First-principles data

According to hybrid DFT (HSE06), Na<sub>2</sub>LiBiMg<sub>2</sub>O<sub>6</sub> (C2/m, #12) has a computed band gap of 3.7 eV.

At the DFT (r2SCAN) level, Ba<sub>3</sub>Pd<sub>4</sub>Sn<sub>2</sub> (C2/m, #12) shows a C<sub>11</sub> of 71.3 GPa, a C<sub>12</sub> of 34.1 GPa, a C<sub>13</sub> of 37.0 GPa, a C<sub>22</sub> of 98.4 GPa, a C<sub>23</sub> of 48.8 GPa and a C<sub>33</sub> of 86.4 GPa.

According to DFT (r2SCAN), Zr<sub>2</sub>TaZn (Pmmm, #47) has a mean Bader basin volume V<sub>Bader</sub> of Zr of 16.7 Å3, a mean Bader basin volume V<sub>Bader</sub> of Ta of 24.3 Å3 and a mean Bader basin volume V<sub>Bader</sub> of Zn of 20.3 Å3.

At the r2SCAN+rVV10 level, Y<sub>6</sub>As<sub>2</sub>Te<sub>3</sub>S (C2/m, #12) shows a shear modulus μ of 47.6 GPa, an elastic modulus of 118 GPa, a Poisson's ratio σ of 0.24, a density of 5.84 g/cm^3, a bulk modulus (K) of 76.6 GPa and an A<sub>U</sub> of 1.1.

At the r2SCAN+rVV10 level, BaCuSb<sub>2</sub> (P4/nmm, #129) shows a Ba 5p orbital occupancy per atom of 6.0, an occupied Ba 5p band center relative to the Fermi level of -13.34 eV, a Cu 3d orbital occupancy per atom of 9.8, an occupied Cu 3d band center relative to the Fermi level of -3.10 eV, a Sb 5s orbital occupancy per atom of 1.8 and an occupied Sb 5s band center relative to the Fermi level of -9.02 eV.

According to r2SCAN+U, Pb<sub>2</sub>Cu<sub>7</sub>(AsO<sub>4</sub>)<sub>6</sub> (P-1, #2) has a mean Bader basin volume V<sub>Bader</sub> of Pb of 21.0 Å3, a mean Bader basin volume V<sub>Bader</sub> of Cu of 10.1 Å3, a mean Bader basin volume V<sub>Bader</sub> of As of 7.4 Å3 and a mean Bader basin volume V<sub>Bader</sub> of O of 13.7 Å3.

At the DFT (r2SCAN) level, MoCr (Pm-3m) shows a formation energy per atom of 0.2 eV atom⁻¹.

According to r2SCAN+rVV10, RbAsCl<sub>6</sub> (F-43m, #216) has a NN As–Cl separation of 2.26 angstrom and a NN Rb–Cl separation of 3.45 angstrom.

At the r2SCAN+rVV10 level, C<sub>16</sub>H<sub>8</sub>F<sub>6</sub>O<sub>2</sub> (P2<sub>1</sub>/c, #14) shows a NN H–O separation of 0.98 angstrom, a NN C–H separation of 1.08 angstrom, a nearest-neighbour C–C distance of 1.21 angstrom, a NN C–F separation of 1.35 angstrom and a NN C–O separation of 1.35 angstrom.

At the r2SCAN+U level, NpMo<sub>2</sub>O<sub>6</sub> (P4<sub>2</sub>/mnm, #136) shows a formation energy per atom of -2.6 eV atom⁻¹.

At the r2SCAN+rVV10 level, SrZnSb<sub>2</sub> (Pnma, #62) shows a C<sub>abs</sub>/V of a small sphere in water (400–700 nm) of 9.2 μm²/μm³ and a C<sub>abs</sub>/V of a small sphere in water (700–1350 nm) of 3.9 μm²/μm³.

At the r2SCAN+rVV10 shifted to the HSE06 gap level, Rb<sub>2</sub>HgSnSe<sub>4</sub> (I-42m, #121) shows an ordinary-ray index of refraction at a wavelength of 589 nm of 2.56 and an index of refraction for c-polarized light (589 nm) of 2.87.

According to r2SCAN+rVV10, KCdScBr6 (P-31c) has a V/N of 33 Å³ per atom.

According to r2SCAN+rVV10, BaH<sub>2</sub>I (Amm2, #38) has a V/N of 26 Å³ per atom.

At the r2SCAN+rVV10 level, RbLaSiTe<sub>4</sub> (P2<sub>1</sub>/m, #11) shows a hull distance of 0.0 meV atom⁻¹, a crystal binding energy relative to isolated atoms of 3.90 eV atom⁻¹, a density of 4.95 g/cm^3 and a formation energy with SOC of -1.056 eV atom⁻¹.

At the DFT (r2SCAN) level, MoFeSi (F-43m, #216) shows a mean Bader basin volume V<sub>Bader</sub> of Mo of 14.4 Å3, a mean Bader basin volume V<sub>Bader</sub> of Fe of 12.6 Å3 and a mean Bader basin volume V<sub>Bader</sub> of Si of 14.7 Å3.

At the hybrid DFT (HSE06) level, Ra4ZrRu3O12 (R-3m) shows a computed band gap of 1.4 eV.

At the r2SCAN+rVV10 level, C9H13ClCuN2O3 (P21) shows a saturation magnetisation μ_0M_s of 0.043 T.

According to r2SCAN with spin–orbit coupling, magnesium sulfite (P2<sub>1</sub>/c, #14) has a spin splitting of the valence band of 0.00 meV, a spin-splitting parameter α of the valence band of 0.00 eV Å, a spin-orbit-induced spin splitting in the conduction band of 0.00 meV and a spin-splitting parameter α of the conduction band of 0.00 eV Å.

According to hybrid DFT (HSE06), Rb<sub>2</sub>TlFeCl<sub>6</sub> (R-3m, #166) has a computed band gap of 2.3 eV.

At the r2SCAN+U+rVV10 level, CuSn(NH3)2(OH)6 (P-1) shows an average partial charge on nitrogen by Bader partitioning of -1.18 e, an average partial charge on hydrogen by Bader partitioning of 0.52 e, an average partial charge on copper by Bader partitioning of 1.17 e, an average partial charge on tin by Bader partitioning of 2.59 e and an average partial charge on oxygen by Bader partitioning of -1.28 e.

At the DFT (r2SCAN) level, Sc2ZrGa4 (Immm) shows a nearest-neighbour Ga–Ga distance of 2.35 angstrom, a NN Sc–Ga separation of 2.84 angstrom and a NN Zr–Ga separation of 2.99 angstrom.

At the r2SCAN+U level, Cs<sub>3</sub>Ag<sub>2</sub>NpBr<sub>9</sub> (P-3m1, #164) shows an EFG tensor eigenvalue V<sub>zz</sub> for Ag of 2.67 ×10²¹ V/m² and a quadrupole asymmetry parameter for silver of 0.03.

At the DFT (r2SCAN) level, Ti<sub>5</sub>VC<sub>5</sub> (C2/m, #12) shows a NN Ti–C separation of 2.05 angstrom and a NN V–C separation of 2.13 angstrom.

According to r2SCAN+rVV10, C6H3O3NI2 (P-1) has a formation energy per atom of -0.1 eV atom⁻¹.

At the DFT (r2SCAN) level, V<sub>4</sub>SiC<sub>2</sub> (Cmcm, #63) shows a L* value of 78, a color coordinate a* of 1, a colour coordinate b* of 7 and a C*<sub>ab</sub> of 7.

At the r2SCAN with spin–orbit coupling level, Fe15Rh (Pm-3m) shows a μ<sub>orb</sub> of Rh (spins ∥ a) of 0.038 μ_B.

According to DFT (r2SCAN), SrZn(OH)<sub>4</sub>·H<sub>2</sub>O (P-1, #2) has a mean Bader basin volume V<sub>Bader</sub> of Sr of 17.4 Å3, a mean Bader basin volume V<sub>Bader</sub> of Zn of 11.8 Å3, a mean Bader basin volume V<sub>Bader</sub> of O of 17.4 Å3 and a mean Bader basin volume V<sub>Bader</sub> of H of 2.2 Å3.

At the DFT (r2SCAN) level, ordered Ba<sub>0.5</sub>Sr<sub>0.5</sub>Zn (P4/mmm, #123) shows a spectral width of the indefinite-permittivity range of 0.00 eV and a mean interband ε″ (800–2500 nm) of 30.

At the r2SCAN+U level, Ag<sub>3</sub>Mn(PO<sub>4</sub>)<sub>2</sub> (P-1, #2) shows a V/N of 12 Å³ per atom.

At the DFT (r2SCAN) level, SrRh<sub>6</sub>Si<sub>4</sub> (P-6m2, #187) shows a L* value of 79, a color coordinate a* of -2, a colour coordinate b* of 5 and a C*<sub>ab</sub> of 6.

At the r2SCAN+rVV10 level, CaRhBi<sub>2</sub> (P4/nmm, #129) shows a NN Rh–Bi separation of 2.71 angstrom, a nearest-neighbour Bi–Bi distance of 3.20 angstrom and a NN Ca–Rh separation of 3.26 angstrom.